DFT results

With HSE06 (partly with r2SCAN force constants) + T-matrix and Boltzmann transport, we obtain for a nitrogen-for-oxygen substitution in α-aluminium oxide (space group R-3c, No. 167) (uncharged, spin moment 1 μ_B per defect, 1e20 defects per cm³, 300 K, single-mode relaxation time approximation) (remark: the same calculation in r2SCAN missed its lab check; leaves out scattering by the defect's spin or reorientation) a phonon frequency (below which 50% of the heat is carried) of 4.8 THz and a phonon mean free path (below which 50% of the heat is carried) of 52 nm.